## surface-hydroxylated α-Al2O3(0001) with bridge-bonded OH at an areal density of 15.3 nm⁻², band of the rock of CH3 bonded to O (4 modes per cell) at the reacting site after the step O-H* + SiPh(OMe)3 → O-SiPh(OMe)2* + MeOH, 1.4 nm² supercell
r²SCAN+rVV10 results
remark: not checked against measurements; the product may have lower forms
infrared intensity (per cell, field normal to the surface): 11 km/mol

## AlSb, Sr_Al defect
r²SCAN+rVV10 results
Bader charge of the Sr atom (defect charge +1): 1.38 e
Bader charge of the Sr atom (defect charge -1): 1.37 e

## pristine TiN(100), C atom (bonded to 3 H and C; one of 4 alike) of intact adsorbed Si(OEt)4, adsorbed at an areal density of 0.86/nm²
RPBE ΔSCF on r²SCAN+rVV10 geometries results
remark: its lab check passed, but had no case like this; the hole is probably overscreened in this small cell
core-level C 1s binding energy (from the Fermi level, calibrated to one measured line): 286.12 eV

## CH3CH(CH3)OH* → CH3CH(CH2)OH* + H* step on the (0001) facet of Ru precovered with 1.3 DMPD per nm², 1.59 nm² cell, dmpd: 2,4-dimethylpentadienyl
optB88-vdW//rev-vdW-DF2 results
remark: the same calculation in rev-vdW-DF2 missed its lab check on clean surfaces' barriers
activation barrier from the adsorbed reactant: 0.82 eV

## the aqueous cleavage of the Si-O bond of Si(NH2)2(OH)-OSiH3 (a cluster model of silicon oxynitride) by HO2⁻ (keeping its O-O bond), 3 further explicit waters, etchant at 1 mol/L, an alternative to the lowest path found, associative path
ωB97M-V/C-PCM//B3LYP-D4 results
remark: this method missed its lab check
Gibbs energy barrier at 25 °C (largest rise from the reactants or any minimum reached first): 47.4 kJ/mol

## amorphous oxide of In and Ga in the atomic ratio 3:1, In atom (bonded to 6 O at 2.06 to 2.38 Å), defect-free quenched configuration #7
r²SCAN with semicore states results
remark: such values missed their lab check, which had only other elements; a learned potential made the glass
quadrupole coupling C_Q of ¹¹⁵In: -323 MHz

## a-SiO_x with x = 1.75 (simulation cell: Si40O70), one triplet O2 molecule, static geometry at the minimum-energy site of one simulation cell, centre 3.24 Å from the closest atom of the guest-free glass, closest contact O···O = 3.17 Å
r²SCAN+rVV10 results
remark: the glass is a bond-switching model; the search can miss sites where the gas takes an electron or reacts
Bader charge of the molecule: -0.01 e
share of the free molecule's spin that stays on it: 0.99
bond length in the molecule: 1.225 Å
largest displacement of an atom of the glass: 0.03 Å
strain energy of the glass: 0.00 eV

## HNMe2 adsorbed on bare TaC(100), coverage 0.78 per nm², intact
vdW-DF2 results
remark: the same calculation in r2SCAN+rVV10 missed its lab check
adsorption energy (negative if bound): -1.09 eV